Q: What does r²SCAN+SOC + Boltzmann transport with a constant relaxation time give for Ta6S in P-1 (r2SCAN-relaxed structure, a < c < b) (remark: the same calculation in r2SCAN missed its lab check on Hall coefficients for a constant mean free path; the mean Hall coefficient's sign depends on the scattering that is assumed)?
A: The ordinary RH at 295 K (low-field limit, directional average, negative if electron-like) is -6.67 ×10⁻¹⁰ m³/C.

Q: What does RPBE + Boltzmann transport with electron-phonon scattering give for Au3Li in Pm-3m (remark: the same calculation in r2SCAN missed its lab check on Hall coefficients for a constant mean free path; may not be converged)?
A: The ordinary low-field Hall coefficient RH at 295 K (negative for electrons) is 0.870 ×10⁻¹⁰ m³/C and the lattice-scattering-limited Hall mobility at 295 K is 10 cm2/V·s.

Q: What does r²SCAN+SOC + Boltzmann transport with a constant relaxation time give for MoLu6Sb2 in P-62m (r2SCAN lattice parameters and atomic positions) (remark: the same calculation in r2SCAN missed its lab check on Hall coefficients for a constant mean free path; without dispersion, so weakly bound layers or chains may lie too far apart; a component's sign depends on the scattering that is assumed; so anisotropic that a polycrystal's value can lie far from the mean)?
A: The normal Hall coefficient at 295 K (low field along a, negative for n-type conduction) is -99.2 ×10⁻¹⁰ m³/C, the ordinary weak-field Hall coefficient at 295 K with the field along the c axis (negative for electron-like carriers) is -16.6 ×10⁻¹⁰ m³/C and the ordinary RH at 295 K (low-field limit, directional average, negative if electron-like) is -71.7 ×10⁻¹⁰ m³/C.

Q: What does r²SCAN+SOC + Boltzmann transport with a constant relaxation time give for Laves phase CsBi2 in Fd-3m (r2SCAN structure) (remark: the same calculation in r2SCAN missed its lab check on Hall coefficients for a constant mean free path; without dispersion, so weakly bound layers or chains may lie too far apart)?
A: The ordinary low-field Hall coefficient RH at 295 K (negative for electrons) is 0.393 ×10⁻¹⁰ m³/C.

Task: estimate the HSE06 + Boltzmann transport with a constant mean free path result for ZrPdSb in Pnma (r2SCAN structure, axes b < a < c) (remark: the same calculation in r2SCAN missed its lab check).
Answer: normal Hall coefficient at 295 K (low field along a, negative for n-type conduction) 12.8 ×10⁻¹⁰ m³/C, ordinary Hall coefficient R0 at 295 K in a weak field parallel to b (negative for electron-like carriers) 7.30 ×10⁻¹⁰ m³/C, ordinary weak-field Hall coefficient at 295 K with the field along the c axis (negative for electron-like carriers) 8.08 ×10⁻¹⁰ m³/C and ordinary RH at 295 K (low-field limit, directional average, negative if electron-like) 9.38 ×10⁻¹⁰ m³/C

Q: What does HSE06 + Boltzmann transport with a constant mean free path give for HfNi2Sb in P63/mmc (r2SCAN lattice parameters and atomic positions) (remark: the same calculation in r2SCAN missed its lab check; so anisotropic that a polycrystal's value can lie far from the mean)?
A: The normal Hall coefficient at 295 K (low field along a, negative for n-type conduction) is 2.54 ×10⁻¹⁰ m³/C, the ordinary weak-field Hall coefficient at 295 K with the field along the c axis (negative for electron-like carriers) is 5.29 ×10⁻¹⁰ m³/C and the ordinary RH at 295 K (low-field limit, directional average, negative if electron-like) is 3.46 ×10⁻¹⁰ m³/C.

Task: estimate the r²SCAN+SOC + Boltzmann transport with a constant relaxation time result for Heusler InCu2Lu in Fm-3m (r2SCAN lattice parameters and atomic positions) (remark: the same calculation in r2SCAN missed its lab check on Hall coefficients for a constant mean free path; the mean Hall coefficient's sign depends on the scattering that is assumed).
Answer: ordinary low-field Hall coefficient RH at 295 K (negative for electrons) -0.153 ×10⁻¹⁰ m³/C

Q: What does r²SCAN+SOC + Boltzmann transport with a constant mean free path give for Lu7Te in Cmcm (r2SCAN structure, axes a < b < c) (remark: the same calculation in r2SCAN missed its lab check; a lower, magnetic state may exist; so anisotropic that a polycrystal's value can lie far from the mean)?
A: The normal Hall coefficient at 295 K (low field along a, negative for n-type conduction) is -15.8 ×10⁻¹⁰ m³/C, the ordinary Hall coefficient R0 at 295 K in a weak field parallel to b (negative for electron-like carriers) is -1.15 ×10⁻¹⁰ m³/C, the ordinary weak-field Hall coefficient at 295 K with the field along the c axis (negative for electron-like carriers) is -4.75 ×10⁻¹⁰ m³/C and the ordinary RH at 295 K (low-field limit, directional average, negative if electron-like) is -7.24 ×10⁻¹⁰ m³/C.

Q: What does r²SCAN+SOC + Boltzmann transport with a constant mean free path give for Ag2La in Imma (crystal structure from r²SCAN, cell edges a, b, c in order of increasing length) (remark: the same calculation in r2SCAN missed its lab check; a component's sign depends on the scattering that is assumed)?
A: The normal Hall coefficient at 295 K (low field along a, negative for n-type conduction) is -2.60 ×10⁻¹⁰ m³/C, the ordinary Hall coefficient R0 at 295 K in a weak field parallel to b (negative for electron-like carriers) is 0.743 ×10⁻¹⁰ m³/C, the ordinary weak-field Hall coefficient at 295 K with the field along the c axis (negative for electron-like carriers) is 0.091 ×10⁻¹⁰ m³/C and the ordinary RH at 295 K (low-field limit, directional average, negative if electron-like) is -0.590 ×10⁻¹⁰ m³/C.

Q: What does LAK + Boltzmann transport with a constant relaxation time give for Bi2AuLa in P4/nmm (r2SCAN lattice parameters and atomic positions) (remark: the same calculation in r2SCAN missed its lab check on Hall coefficients for a constant mean free path; without dispersion, so weakly bound layers or chains may lie too far apart; may not be converged; so anisotropic that a polycrystal's value can lie far from the mean)?
A: The normal Hall coefficient at 295 K (low field along a, negative for n-type conduction) is -7.50 ×10⁻¹⁰ m³/C, the ordinary weak-field Hall coefficient at 295 K with the field along the c axis (negative for electron-like carriers) is -1.53 ×10⁻¹⁰ m³/C and the ordinary RH at 295 K (low-field limit, directional average, negative if electron-like) is -5.51 ×10⁻¹⁰ m³/C.

Q: What does HSE06 + Boltzmann transport with a constant mean free path give for hexagonal dinickel phosphide (r2SCAN lattice parameters and atomic positions) (remark: the same calculation in r2SCAN missed its lab check; a component's sign depends on the scattering that is assumed)?
A: The normal Hall coefficient at 295 K (low field along a, negative for n-type conduction) is 2.02 ×10⁻¹⁰ m³/C, the ordinary weak-field Hall coefficient at 295 K with the field along the c axis (negative for electron-like carriers) is 0.748 ×10⁻¹⁰ m³/C and the ordinary RH at 295 K (low-field limit, directional average, negative if electron-like) is 1.59 ×10⁻¹⁰ m³/C.

Task: estimate the r²SCAN + Boltzmann transport with a constant relaxation time result for SnPtCa in Pnma (r²SCAN meta-GGA geometry, axes labelled c, a, b from longest to shortest) (remark: this method missed its lab check on Hall coefficients for a constant mean free path; the mean Hall coefficient's sign depends on the scattering that is assumed).
Answer: normal Hall coefficient at 295 K (low field along a, negative for n-type conduction) 4.49 ×10⁻¹⁰ m³/C, ordinary Hall coefficient R0 at 295 K in a weak field parallel to b (negative for electron-like carriers) -2.82 ×10⁻¹⁰ m³/C, ordinary weak-field Hall coefficient at 295 K with the field along the c axis (negative for electron-like carriers) -0.349 ×10⁻¹⁰ m³/C and ordinary RH at 295 K (low-field limit, directional average, negative if electron-like) 0.441 ×10⁻¹⁰ m³/C

Q: What does r²SCAN + Boltzmann transport with a constant relaxation time give for ScCo2Si2 in I4/mmm (r2SCAN structure) (remark: this method missed its lab check on Hall coefficients for a constant mean free path; a component's sign depends on the scattering that is assumed)?
A: The normal Hall coefficient at 295 K (low field along a, negative for n-type conduction) is 5.26 ×10⁻¹⁰ m³/C, the ordinary weak-field Hall coefficient at 295 K with the field along the c axis (negative for electron-like carriers) is 3.69 ×10⁻¹⁰ m³/C and the ordinary RH at 295 K (low-field limit, directional average, negative if electron-like) is 4.74 ×10⁻¹⁰ m³/C.

Task: estimate the r²SCAN + Boltzmann transport with a constant relaxation time result for cubic Laves phase SrPd2 in Fd-3m (r2SCAN structure) (remark: this method missed its lab check on Hall coefficients for a constant mean free path; the mean Hall coefficient's sign depends on the scattering that is assumed).
Answer: ordinary low-field Hall coefficient RH at 295 K (negative for electrons) 0.351 ×10⁻¹⁰ m³/C

Q: What does HSE06 + Boltzmann transport with a constant relaxation time give for PdSrSi in P213 (r2SCAN lattice parameters and atomic positions) (remark: the same calculation in r2SCAN missed its lab check on Hall coefficients for a constant mean free path)?
A: The ordinary low-field Hall coefficient RH at 295 K (negative for electrons) is 13.3 ×10⁻¹⁰ m³/C.

Q: What does PBEsol + Boltzmann transport with a constant relaxation time give for C15 CaAl2 in Fd-3m (r2SCAN lattice parameters and atomic positions) (remark: the same calculation in r2SCAN missed its lab check on Hall coefficients for a constant mean free path)?
A: The ordinary low-field Hall coefficient RH at 295 K (negative for electrons) is 1.80 ×10⁻¹⁰ m³/C.